Relaxed structures from a DFT study of these cases:
- a regular Si-Si bond with added H near the interface of SiO2 on Si0.75Ge0.25(001) strained to Si
- a regular Si-Si bond near the interface of SiO2 on Si0.75Ge0.25(001) strained to Si

They can include metastable forms and reference structures, such as a clean host or a free molecule. Learned potentials proposed many of the starting structures, and made any amorphous part.

A periodic cell (Ge20H7O69Si113, net moment 1 μB), relaxed in r2SCAN:
209
Lattice="10.8886 0 0 0 10.8886 0 0.5327 0.1803 30.2467" pbc="T T T"
O 2.824 8.206 0.146
O 8.336 2.718 0.244
Si 4.414 4.126 0.645
Si 1.667 7.113 0.599
Si 3.945 9.326 0.629
Si 1.293 1.291 0.716
Si 7.26 1.576 0.767
Si 9.45 3.786 0.838
Si 7.462 7.387 0.763
Si 9.152 9.112 0.751
Si 2.82 5.425 1.848
Si 5.587 8.211 1.943
Si 2.836 0.046 1.97
Si 8.33 5.531 1.969
Si 0.104 8.212 1.97
Si 5.692 2.779 2.059
Si 8.299 10.858 2.097
Si 0.052 2.616 2.18
Si 4.222 1.411 3.324
Si 1.507 4.079 3.317
Si 4.21 6.786 3.261
Si 1.479 9.562 3.346
Si 7.008 4.16 3.402
Si 9.707 6.814 3.376
Si 6.858 9.558 3.407
Si 9.618 1.288 3.523
Si 2.879 2.765 4.702
Ge 5.537 5.454 4.745
Si 2.875 8.177 4.653
Si 8.302 8.194 4.703
Si 8.314 2.763 4.782
Ge 0.141 5.413 4.758
Ge 0.129 10.828 4.842
Ge 5.509 10.913 4.787
Si 4.189 4.08 6.149
Ge 1.538 6.837 6.129
Ge 6.952 6.851 6.147
Si 4.156 9.503 6.141
Ge 1.526 1.405 6.154
Ge 6.931 1.414 6.175
Si 9.663 4.064 6.183
Si 9.611 9.481 6.185
Si 5.537 2.757 7.543
Si 2.865 5.438 7.535
Si 8.302 5.431 7.523
Si 5.541 8.197 7.53
Si 10.997 8.153 7.524
Si 2.844 10.87 7.53
Si 8.291 10.883 7.54
Si 11.011 2.73 7.559
Si 4.181 1.378 8.87
Si 9.629 1.373 8.907
Si 1.507 4.072 8.899
Si 6.939 4.082 8.887
Si 4.198 6.822 8.897
Si 9.646 6.799 8.883
Si 1.476 9.508 8.877
Si 6.918 9.536 8.896
Si 2.842 8.183 10.249
Si 8.289 8.161 10.219
Si 2.871 2.731 10.262
Si 8.281 2.744 10.266
Ge 5.558 5.429 10.283
Ge 10.993 5.409 10.274
Ge 10.976 10.844 10.278
Ge 5.52 10.908 10.268
Si 9.583 9.469 11.65
Ge 1.516 1.359 11.66
Ge 6.888 1.423 11.706
Si 4.203 4.054 11.688
Si 9.616 4.065 11.68
Ge 1.512 6.801 11.684
Ge 6.962 6.827 11.693
Si 4.159 9.536 11.652
Si 10.979 2.7 12.992
Si 10.92 8.113 13.011
Si 5.539 8.224 12.996
Si 8.21 10.813 12.981
Si 2.902 5.409 13.061
Si 8.307 5.421 13.094
Si 2.837 10.846 13.079
Si 5.509 2.779 13.159
Si 9.584 1.285 14.243
Si 1.471 4.052 14.338
Si 1.409 9.43 14.328
Si 4.243 6.877 14.374
Si 6.872 9.518 14.425
Si 4.189 1.32 14.483
Si 6.961 4.117 14.521
Si 9.623 6.803 14.482
Si 10.917 10.802 15.576
Si 8.37 2.642 15.707
Si 2.794 8.149 15.702
Si 2.777 2.7 15.752
Ge 11.051 5.4 15.799
Si 8.306 8.259 15.793
Ge 5.817 5.813 15.852
Ge 5.571 10.896 15.915
H 3.97 3.728 16.044
O 1.083 1.031 16.237
Si 10.038 3.643 17.014
Si 1.765 6.568 17.093
Si 3.934 9.604 17.102
Si 9.454 9.797 17.1
Si 7.293 1.16 17.153
Si 4.3 4.773 17.214
O 2.337 2.701 17.375
Si 0.808 2.079 17.471
Ge 6.972 7.251 17.52
O 2.947 5.532 17.635
O 8.373 10.915 17.663
H 2.991 10.53 17.792
O 4.972 3.93 18.395
H 9.599 4.018 18.368
O 1.095 7.204 18.432
O 10.012 8.988 18.42
O 6.803 2.019 18.46
Si 5.332 8.59 18.622
O 0.391 1.215 18.768
Si 6.325 3.4 19.139
O 7.505 4.514 19.143
O 9.586 6.437 19.198
Si 10.634 7.687 19.172
Si 8.002 6.06 19.393
O 5.916 9.888 19.461
O 4.766 7.542 19.767
Si 10.957 1.246 20.358
O 5.866 3.111 20.64
O 9.364 1.192 20.704
O 11.056 8.151 20.663
O 0.697 2.623 20.89
O 7.758 6.34 20.986
Si 5.649 10.429 20.97
O 0.73 10.787 20.977
O 4.65 0.804 21.055
O 3.277 2.999 21.25
Si 4.576 7.68 21.38
Si 4.724 2.359 21.501
O 1.603 4.99 21.632
Si 10.952 9.451 21.621
O 7.06 10.919 21.555
O 3.049 7.288 21.732
Si 8.615 0.279 21.836
Si 1.797 3.373 21.801
O 4.961 9.205 21.791
O 9.372 9.737 21.867
O 5.527 6.671 22.197
Si 7.027 6.123 22.424
Si 2.341 6.092 22.563
O 7.007 4.562 22.878
O 5.217 2.549 23.03
O 0.802 9.173 23.019
O 8.745 1.004 23.264
O 1.529 2.844 23.299
O 3.484 5.262 23.352
O 7.703 6.988 23.612
O 1.346 6.704 23.669
Si 6.222 3.523 23.856
H 1.973 3.249 24.052
Si 0.67 8.074 24.196
O 10.021 7.761 24.481
Si 8.108 1.223 24.73
O 7.223 2.58 24.698
O 5.359 4.399 24.907
Si 3.929 5.141 24.895
Si 8.587 7.235 24.948
O 7.208 10.811 25.133
O 2.76 4.219 25.546
O 1.364 8.622 25.526
O 4.043 6.601 25.561
O 9.345 1.445 25.744
O 8.729 5.827 25.748
O 7.968 8.384 25.915
O 5.45 8.848 25.944
H 2.822 10.616 26.075
Si 6.894 9.577 26.152
O 0.766 2.711 26.388
Si 4.551 7.686 26.656
Si 2.148 9.458 26.67
Si 10.166 2.251 26.875
Si 2.041 3.588 26.853
O 9.358 3.622 27.21
Si 8.974 5.202 27.226
O 3.26 8.431 27.291
O 3.12 2.637 27.581
O 6.934 10.215 27.644
O 5.285 4.178 27.654
O 1.635 4.811 27.814
O 5.41 6.856 27.759
O 1.094 9.981 27.781
O 10.187 6.046 27.921
O 5.376 1.47 27.97
O 10.356 1.21 28.105
O 7.605 5.375 28.058
Si 4.572 2.842 28.259
Si 6.023 5.466 28.336
Si 6.159 0.257 28.723
Si 0.584 5.555 28.79
Si 11.027 10.788 28.808
O 9.919 9.768 29.415
O 1.382 6.761 29.509
O 5.11 10.212 29.531
H 7.712 7.336 29.574
O 7.227 0.959 29.702
O 4.427 3.137 29.844
O 10.92 4.475 29.846
O 5.767 5.386 29.939
H 2.348 2.423 29.979
O 0.971 0.362 30.106

A periodic cell (Ge20H7O69Si113, net moment 1 μB), relaxed in r2SCAN:
209
Lattice="10.8886 0 0 0 10.8886 0 0.5327 0.1803 30.2467" pbc="T T T"
O 2.819 8.192 0.149
O 8.329 2.703 0.248
Si 4.41 4.118 0.642
Si 1.66 7.1 0.595
Si 3.942 9.315 0.62
Si 1.284 1.276 0.715
Si 9.144 9.1 0.747
Si 7.251 1.56 0.762
Si 9.442 3.774 0.836
Si 7.456 7.37 0.761
Si 2.814 5.412 1.846
Si 5.582 8.196 1.939
Si 2.83 0.03 1.967
Si 8.321 5.515 1.97
Si 0.097 8.197 1.966
Si 5.684 2.762 2.053
Si 8.29 10.843 2.096
Si 0.047 2.603 2.178
Si 4.217 1.393 3.322
Si 1.502 4.064 3.316
Si 4.204 6.768 3.26
Si 1.473 9.544 3.343
Si 7 4.139 3.401
Si 9.702 6.796 3.374
Si 6.852 9.541 3.406
Si 9.614 1.269 3.52
Si 2.874 2.747 4.705
Ge 5.529 5.432 4.745
Si 2.869 8.159 4.657
Si 8.295 8.174 4.706
Si 8.31 2.742 4.784
Ge 0.138 5.399 4.76
Ge 0.123 10.808 4.841
Ge 5.506 10.898 4.788
Ge 1.521 1.383 6.147
Ge 1.533 6.817 6.133
Ge 6.943 6.825 6.141
Si 4.154 9.486 6.141
Ge 6.929 1.392 6.179
Si 9.662 4.045 6.18
Si 4.185 4.059 6.157
Si 9.608 9.46 6.189
Si 2.859 5.421 7.544
Si 8.297 5.414 7.518
Si 10.997 8.133 7.534
Si 5.542 8.175 7.526
Si 2.841 10.859 7.529
Si 8.289 10.862 7.548
Si 5.54 2.735 7.552
Si 11.014 2.707 7.556
Si 9.639 1.348 8.911
Si 4.182 1.354 8.881
Si 1.504 4.044 8.906
Si 6.941 4.066 8.893
Si 4.2 6.806 8.901
Si 9.641 6.77 8.886
Si 1.473 9.499 8.881
Si 6.914 9.508 8.902
Si 8.288 8.134 10.238
Si 2.876 2.709 10.282
Si 8.291 2.721 10.275
Ge 5.565 5.418 10.288
Ge 10.981 5.376 10.28
Si 2.844 8.177 10.258
Ge 10.99 10.836 10.297
Ge 5.52 10.874 10.28
Ge 1.53 1.333 11.695
Ge 6.899 1.39 11.692
Si 4.217 4.046 11.695
Si 9.622 4.031 11.709
Ge 1.5 6.781 11.654
Ge 6.961 6.799 11.715
Si 4.162 9.514 11.685
Si 9.595 9.451 11.656
Si 11.014 2.686 13.039
Si 2.894 5.427 13.04
Si 10.934 8.078 13.015
Si 5.54 8.191 13.033
Si 8.223 10.803 12.995
Si 5.548 2.749 13.147
Si 8.293 5.381 13.123
Si 2.859 10.843 13.136
Si 9.607 1.258 14.274
Si 1.431 9.375 14.347
Si 1.522 4.067 14.355
Si 4.236 6.832 14.402
Si 6.872 9.513 14.436
Si 4.209 1.373 14.519
Si 9.623 6.765 14.482
Si 6.944 4.077 14.56
Si 10.928 10.731 15.597
Si 8.379 2.61 15.745
Si 3.05 2.985 15.773
Ge 11.063 5.388 15.799
Si 2.805 8.097 15.763
Si 8.264 8.186 15.785
Ge 5.66 5.641 15.899
Ge 5.585 10.912 15.927
O 1.111 0.865 16.301
Si 10.107 3.586 16.988
Si 3.95 9.616 17.108
Si 9.452 9.691 17.071
Si 7.341 1.096 17.202
Si 1.777 6.485 17.155
O 2.425 2.674 17.295
Si 0.917 2.037 17.405
Ge 6.909 7.201 17.492
O 8.406 10.823 17.642
O 2.865 5.386 17.709
Si 4.454 4.997 17.782
H 3 10.54 17.785
O 5.035 3.511 18.176
H 9.703 3.951 18.36
O 10.022 8.916 18.397
O 1.088 7.137 18.477
O 6.977 1.867 18.596
Si 5.354 8.651 18.65
O 0.479 1.292 18.777
H 4.953 5.785 18.918
O 7.492 4.453 19.036
Si 6.365 3.273 19.096
O 9.557 6.384 19.187
Si 10.615 7.626 19.183
Si 7.967 5.998 19.336
O 5.98 9.938 19.479
O 4.706 7.72 19.839
Si 10.999 1.285 20.349
O 5.878 3.165 20.619
O 9.402 1.248 20.697
O 11.013 8.13 20.669
O 0.718 2.653 20.931
O 7.698 6.27 20.928
O 0.725 10.787 20.946
O 4.645 0.861 21.006
Si 5.677 10.508 20.972
O 3.293 3.079 21.214
Si 4.728 2.411 21.467
Si 4.588 7.798 21.451
O 7.067 0.165 21.559
O 1.627 5.054 21.641
Si 10.923 9.461 21.588
Si 8.636 0.339 21.815
Si 1.822 3.432 21.802
O 3.068 7.384 21.822
O 9.344 9.771 21.814
O 5.012 9.314 21.86
O 5.55 6.767 22.231
Si 7.026 6.137 22.399
Si 2.356 6.149 22.59
O 6.972 4.59 22.889
O 5.197 2.575 23.008
O 0.755 9.192 22.999
O 8.796 1.012 23.271
O 1.589 2.899 23.305
O 3.498 5.301 23.368
O 7.792 6.984 23.553
O 1.345 6.735 23.697
Si 6.205 3.528 23.85
H 2.028 3.315 24.054
Si 0.677 8.118 24.198
O 10.046 7.8 24.565
Si 8.11 1.224 24.713
O 7.215 2.574 24.67
O 5.347 4.382 24.927
Si 3.93 5.146 24.908
Si 8.6 7.238 24.933
O 7.205 10.808 25.111
O 2.751 4.226 25.55
O 1.419 8.711 25.485
O 4.043 6.596 25.594
O 8.725 5.827 25.739
O 9.32 1.445 25.761
O 7.925 8.366 25.889
O 5.422 8.862 25.952
Si 6.877 9.579 26.13
H 2.869 10.667 26.165
O 0.756 2.704 26.39
Si 4.541 7.694 26.676
Si 2.165 9.491 26.685
Si 2.03 3.584 26.848
Si 10.153 2.251 26.878
O 9.353 3.626 27.215
Si 8.965 5.205 27.217
O 3.247 8.433 27.313
O 3.112 2.636 27.58
O 6.928 10.219 27.626
O 5.271 4.185 27.662
O 1.622 4.803 27.815
O 5.405 6.871 27.784
O 1.078 9.979 27.782
O 10.175 6.047 27.924
O 5.37 1.472 27.974
O 10.345 1.214 28.116
O 7.595 5.378 28.051
Si 4.563 2.843 28.256
Si 6.017 5.472 28.339
Si 6.154 0.25 28.711
Si 0.571 5.548 28.786
Si 11.012 10.785 28.807
O 9.904 9.761 29.415
O 1.373 6.75 29.51
O 5.108 10.201 29.524
H 7.711 7.319 29.571
O 7.223 0.941 29.699
O 4.415 3.133 29.844
O 10.909 4.469 29.848
O 5.77 5.378 29.947
H 2.343 2.402 29.975
O 0.953 0.347 30.115

A periodic cell (Ge20H7O69Si113, charge +1), relaxed in r2SCAN:
209
Lattice="10.8886 0 0 0 10.8886 0 0.5327 0.1803 30.2467" pbc="T T T"
O 8.343 2.711 0.246
O 2.827 8.196 0.154
Si 4.405 4.117 0.638
Si 1.669 7.103 0.592
Si 3.945 9.32 0.627
Si 1.289 1.274 0.707
Si 7.46 7.373 0.746
Si 9.148 9.099 0.734
Si 7.261 1.571 0.756
Si 9.461 3.777 0.829
Si 2.819 5.416 1.844
Si 5.592 8.2 1.93
Si 2.837 0.038 1.965
Si 5.691 2.769 2.045
Si 8.333 5.522 1.952
Si 0.102 8.202 1.955
Si 8.3 10.847 2.081
Si 0.063 2.608 2.173
Si 4.215 6.774 3.245
Si 4.227 1.4 3.314
Si 1.512 4.07 3.312
Si 1.479 9.55 3.33
Si 7.013 4.149 3.381
Si 9.71 6.802 3.361
Si 6.863 9.547 3.394
Si 9.625 1.271 3.502
Si 2.881 8.167 4.636
Si 2.887 2.755 4.696
Ge 0.147 5.406 4.746
Ge 5.544 5.441 4.723
Si 8.307 8.181 4.693
Si 8.322 2.75 4.759
Ge 0.132 10.813 4.824
Ge 5.518 10.904 4.774
Ge 1.528 1.387 6.13
Si 4.205 4.073 6.135
Ge 1.547 6.828 6.109
Ge 6.954 6.831 6.124
Si 4.163 9.492 6.121
Ge 6.943 1.403 6.154
Si 9.671 4.05 6.16
Si 9.62 9.469 6.171
Si 0.134 2.714 7.535
Si 5.559 2.749 7.524
Si 2.881 5.438 7.514
Si 8.309 5.418 7.497
Si 11.015 8.145 7.509
Si 5.551 8.182 7.504
Si 2.85 10.862 7.509
Si 8.303 10.878 7.522
Si 4.194 1.372 8.838
Si 9.659 6.78 8.85
Si 9.649 1.356 8.896
Si 1.527 4.057 8.861
Si 6.959 4.07 8.878
Si 4.211 6.82 8.886
Si 1.484 9.504 8.868
Si 6.928 9.521 8.864
Si 2.887 2.721 10.238
Ge 11.009 5.385 10.229
Si 8.31 8.153 10.19
Ge 5.527 10.892 10.226
Si 8.308 2.73 10.269
Ge 5.581 5.427 10.262
Si 2.854 8.185 10.252
Ge 11.002 10.847 10.279
Ge 1.497 6.78 11.639
Si 9.604 9.456 11.628
Si 4.17 9.563 11.645
Ge 1.545 1.358 11.657
Ge 6.901 1.376 11.665
Si 9.68 4.043 11.667
Si 4.223 4.052 11.654
Ge 6.99 6.819 11.661
Si 5.58 8.246 12.946
Si 11.048 2.7 13.027
Si 2.881 5.392 13.016
Si 8.372 5.428 13.043
Si 10.94 8.091 13
Si 8.229 10.796 12.972
Si 5.521 2.732 13.106
Si 2.866 10.885 13.11
Si 9.624 1.259 14.226
Si 4.21 6.925 14.254
Si 1.431 9.419 14.306
Si 1.549 4.037 14.404
Si 7.058 4.035 14.382
Si 6.873 9.516 14.425
Si 4.19 1.388 14.545
Si 9.659 6.771 14.493
Ge 5.591 5.505 15.528
Si 10.903 10.732 15.576
Si 8.407 2.612 15.689
Si 2.817 8.148 15.693
Ge 11.104 5.399 15.824
Si 8.262 8.186 15.785
Si 2.99 2.904 15.935
Ge 5.596 10.92 15.908
O 1.054 0.878 16.311
Si 10.079 3.611 16.982
Si 4.175 4.53 17.066
H 6.111 6.246 17.056
Si 1.836 6.567 17.118
Si 3.977 9.605 17.078
Si 9.424 9.731 17.085
Si 7.32 1.159 17.163
Si 0.792 1.987 17.467
O 2.309 2.595 17.457
O 3.064 5.595 17.626
O 8.374 10.879 17.65
Ge 7.099 7.367 17.728
H 3.021 10.516 17.769
O 5.108 4.027 18.287
H 9.605 3.979 18.326
O 1.162 7.23 18.441
O 9.99 8.916 18.394
O 6.87 2.052 18.455
Si 5.335 8.66 18.682
O 11.179 1.196 18.781
Si 6.368 3.443 19.116
O 7.577 4.537 19.184
Si 10.697 7.685 19.194
O 9.694 6.396 19.272
Si 8.115 6.046 19.503
O 5.888 9.974 19.494
O 4.759 7.605 19.795
Si 10.925 1.292 20.379
O 5.844 3.153 20.595
O 11.108 8.216 20.657
O 9.338 1.245 20.751
O 0.686 2.685 20.84
Si 5.631 10.487 21.02
O 0.717 10.853 21.023
O 4.625 0.852 21.077
O 7.846 6.347 21.072
O 3.265 3.061 21.213
Si 4.585 7.72 21.415
Si 4.707 2.419 21.481
O 1.596 5.043 21.627
Si 10.952 9.499 21.636
O 7.045 10.968 21.601
Si 1.783 3.422 21.769
O 3.062 7.327 21.763
O 4.966 9.246 21.829
O 9.359 9.754 21.838
Si 8.607 0.302 21.867
O 5.557 6.699 22.188
Si 7.043 6.143 22.477
Si 2.341 6.124 22.576
O 7.014 4.581 22.911
O 5.2 2.605 23.007
O 0.777 9.206 23.041
O 8.768 0.986 23.31
O 1.511 2.867 23.256
O 3.484 5.283 23.354
O 1.346 6.734 23.68
O 7.685 7.015 23.671
Si 6.212 3.535 23.869
H 1.953 3.256 24.02
Si 0.665 8.099 24.213
O 10.02 7.773 24.509
O 7.197 2.565 24.696
Si 8.092 1.216 24.755
O 5.348 4.405 24.923
Si 3.915 5.142 24.9
Si 8.594 7.247 24.992
O 7.191 10.8 25.143
O 2.743 4.207 25.528
O 1.367 8.647 25.538
O 4.02 6.595 25.583
O 9.306 1.443 25.793
O 8.738 5.829 25.772
O 5.451 8.83 25.945
O 7.979 8.388 25.967
H 2.837 10.634 26.093
Si 6.886 9.57 26.166
O 0.749 2.701 26.383
Si 4.543 7.683 26.666
Si 2.158 9.475 26.681
Si 2.025 3.582 26.837
Si 10.155 2.251 26.897
O 9.36 3.627 27.243
Si 8.969 5.203 27.249
O 3.263 8.443 27.306
O 3.104 2.639 27.576
O 5.271 4.179 27.661
O 6.917 10.213 27.655
O 1.619 4.812 27.792
O 5.401 6.857 27.774
O 1.107 9.995 27.798
O 5.361 1.472 27.973
O 10.171 6.052 27.957
O 10.362 1.219 28.135
O 7.594 5.371 28.072
Si 4.554 2.842 28.255
Si 6.012 5.465 28.34
Si 6.146 0.262 28.722
Si 0.586 5.549 28.786
Si 11.022 10.784 28.816
O 9.911 9.752 29.403
O 1.394 6.75 29.504
O 5.1 10.22 29.539
H 7.708 7.325 29.558
O 7.221 0.961 29.697
O 4.405 3.133 29.844
H 2.336 2.381 29.944
O 10.946 4.462 29.852
O 5.759 5.381 29.947
O 0.941 0.333 30.144

A periodic cell (Ge20H7O69Si113, charge -1), relaxed in r2SCAN:
209
Lattice="10.8886 0 0 0 10.8886 0 0.5327 0.1803 30.2467" pbc="T T T"
O 2.814 8.182 0.141
O 8.336 2.695 0.239
Si 1.657 7.09 0.596
Si 3.93 9.307 0.625
Si 1.274 1.256 0.718
Si 4.388 4.108 0.664
Si 7.448 7.354 0.735
Si 9.13 9.083 0.721
Si 7.246 1.565 0.761
Si 9.457 3.757 0.83
Si 2.797 5.403 1.849
Si 8.323 5.502 1.941
Si 0.084 8.184 1.947
Si 5.578 8.18 1.918
Si 2.821 0.015 1.967
Si 5.677 2.749 2.051
Si 8.281 10.826 2.07
Si 0.052 2.59 2.179
Si 4.202 6.755 3.237
Si 4.214 1.374 3.314
Si 1.499 4.049 3.317
Si 1.463 9.523 3.325
Si 7.006 4.124 3.374
Si 9.697 6.778 3.355
Si 6.848 9.522 3.386
Si 9.61 1.242 3.494
Si 2.864 8.138 4.63
Si 2.873 2.726 4.694
Ge 0.13 5.382 4.746
Ge 5.527 5.411 4.703
Si 8.287 8.149 4.687
Si 8.307 2.717 4.751
Ge 0.115 10.783 4.815
Ge 5.504 10.874 4.771
Ge 1.513 1.353 6.118
Si 4.196 4.043 6.125
Ge 1.535 6.799 6.108
Ge 6.929 6.787 6.106
Si 4.148 9.457 6.112
Ge 6.933 1.37 6.151
Si 9.655 4.014 6.151
Si 9.606 9.435 6.159
Si 5.548 2.717 7.516
Si 11.006 2.674 7.522
Si 2.871 5.403 7.507
Si 8.281 5.375 7.479
Si 5.531 8.132 7.487
Si 10.995 8.112 7.501
Si 2.832 10.825 7.494
Si 8.292 10.835 7.515
Si 4.184 1.326 8.814
Si 1.511 4.018 8.84
Si 9.626 6.738 8.819
Si 6.917 9.456 8.834
Si 9.638 1.314 8.889
Si 6.947 4.028 8.88
Si 4.195 6.782 8.889
Si 1.468 9.47 8.859
Si 2.876 2.678 10.206
Ge 10.971 5.343 10.184
Si 2.823 8.148 10.249
Si 8.29 8.098 10.181
Ge 5.517 10.821 10.178
Si 8.293 2.669 10.267
Ge 5.575 5.394 10.264
Ge 10.988 10.805 10.281
Ge 1.546 1.322 11.644
Ge 6.883 1.277 11.624
Si 4.205 3.997 11.622
Si 9.67 4.004 11.648
Ge 1.435 6.735 11.6
Si 9.589 9.398 11.621
Si 4.165 9.52 11.627
Ge 6.985 6.781 11.679
Si 2.841 5.37 12.932
Si 5.525 2.645 13.027
Si 11.053 2.67 13.01
Si 8.346 5.339 13.048
Si 10.901 8.031 13.012
Si 5.531 8.186 12.951
Si 8.209 10.716 12.97
Si 2.871 10.852 13.098
Si 9.628 1.208 14.183
Si 4.215 6.751 14.199
Si 6.929 3.974 14.316
Si 1.439 9.371 14.277
Si 1.574 4.026 14.363
Si 6.85 9.437 14.445
Si 4.19 1.387 14.521
Si 9.597 6.719 14.521
Ge 5.944 5.781 15.472
Si 10.893 10.672 15.542
Si 8.385 2.599 15.583
Si 2.881 8.09 15.607
Ge 11.142 5.394 15.799
Si 3.1 3.01 15.904
Si 8.09 8.007 15.88
Ge 5.619 10.933 15.884
O 1.024 0.787 16.346
Si 10.066 3.589 16.883
Si 4.428 4.675 16.897
Si 4.031 9.555 17.013
Si 9.374 9.628 16.999
Si 7.386 1.168 17.136
Si 1.934 6.548 17.08
Si 0.816 2 17.395
O 2.321 2.627 17.351
O 3.207 5.619 17.538
O 8.417 10.856 17.611
H 3.031 10.439 17.678
H 6.013 6.421 17.758
Ge 7.12 7.447 18.046
H 9.562 3.955 18.221
O 5.253 4.051 18.181
O 10.067 8.876 18.307
O 7.021 2.1 18.441
O 1.258 7.192 18.426
Si 5.36 8.783 18.745
O 0.364 1.313 18.796
Si 6.463 3.489 19.079
Si 10.786 7.682 19.142
O 7.653 4.589 19.319
O 9.815 6.381 19.337
O 5.717 10.18 19.538
Si 8.227 6.1 19.632
O 4.657 7.781 19.853
Si 10.954 1.387 20.37
O 5.855 3.138 20.535
O 11.188 8.3 20.591
O 9.364 1.334 20.751
O 0.683 2.78 20.884
O 0.729 10.944 21.04
Si 5.602 10.588 21.091
O 3.281 3.177 21.185
O 8.072 6.342 21.242
O 4.565 0.915 21.262
Si 4.71 2.511 21.471
Si 4.633 7.809 21.463
O 7.051 0.195 21.586
Si 10.962 9.557 21.573
O 1.628 5.14 21.665
Si 8.623 0.362 21.825
Si 1.808 3.513 21.768
O 9.359 9.805 21.753
O 3.126 7.427 21.906
O 5.068 9.305 21.94
O 5.64 6.729 22.122
Si 7.11 6.195 22.525
Si 2.379 6.197 22.631
O 5.182 2.754 23.002
O 7.068 4.642 22.996
O 0.732 9.238 23.009
O 8.795 0.981 23.309
O 1.571 2.943 23.261
O 3.513 5.329 23.401
O 1.361 6.785 23.733
O 7.642 7.092 23.765
Si 6.227 3.591 23.894
H 2.048 3.319 24.009
Si 0.662 8.162 24.203
O 10.029 7.817 24.557
Si 8.09 1.215 24.733
O 7.181 2.555 24.686
Si 3.936 5.156 24.939
O 5.378 4.442 24.984
Si 8.604 7.291 25.044
O 7.193 10.796 25.134
O 2.767 4.199 25.546
O 1.385 8.759 25.502
O 4.003 6.601 25.641
O 9.287 1.449 25.795
O 8.755 5.858 25.8
O 8.007 8.42 26.048
O 5.464 8.826 25.961
H 2.865 10.704 26.148
Si 6.891 9.586 26.18
O 0.732 2.702 26.371
Si 4.538 7.704 26.697
Si 2.166 9.532 26.683
Si 2.001 3.587 26.832
Si 10.139 2.256 26.894
O 9.352 3.635 27.245
Si 8.948 5.208 27.269
O 3.258 8.485 27.308
O 3.056 2.646 27.607
O 5.207 4.201 27.683
O 6.895 10.252 27.656
O 1.57 4.831 27.755
O 5.382 6.88 27.82
O 1.099 10.02 27.799
O 5.32 1.489 27.98
O 10.125 6.055 28.017
O 10.347 1.226 28.134
O 7.552 5.349 28.059
Si 4.51 2.854 28.276
Si 5.979 5.471 28.362
Si 6.112 0.281 28.728
Si 0.564 5.54 28.799
Si 11 10.789 28.819
O 9.891 9.744 29.385
O 1.387 6.735 29.502
H 7.697 7.309 29.545
O 5.074 10.222 29.533
O 7.191 0.979 29.692
H 2.32 2.348 29.942
O 4.375 3.133 29.864
O 10.957 4.427 29.851
O 5.75 5.37 29.967
O 0.904 0.327 30.155
